DFT results

- clean rutile-GeO2(110) slab, surface Ge atom (bonded to 5 O; 1.5 Å below the surface's top heavy atom; one of 6 alike): r²SCAN+rVV10 shortest bond length Ge-O 1.80 Å, longest bond length Ge-O 1.87 Å